According to r²SCAN+U+rVV10, Cs2TlCrI6 (space group Fm-3m, no. 225) has a ΔHf of -1.08 eV/atom.
At the r²SCAN+rVV10 level, HgPo (space group Fm-3m) shows a ΔHf of 0.01 eV/atom.
According to r²SCAN, Y3Pt4Ge13 (space group Cc, no. 9) has a ΔHf of -0.52 eV/atom.
According to r²SCAN, terbium hexaboride (space group Pm-3m, no. 221) has a ΔHf of -0.48 eV/atom.
At the r²SCAN+rVV10 level, Na2Sn3Te6 (space group C2/m, no. 12) shows a ΔHf of -0.46 eV/atom.
At the r²SCAN level, Ba2SrIn2 (space group P4/mbm, no. 127) shows a ΔHf of -0.43 eV/atom.
At the r²SCAN level, SrMgRh2Ga2 (space group P-3m1, no. 164) shows a ΔHf of -0.67 eV/atom.
According to r²SCAN+U, Mn2F7 (space group C2/m) has a ΔHf of -2.56 eV/atom.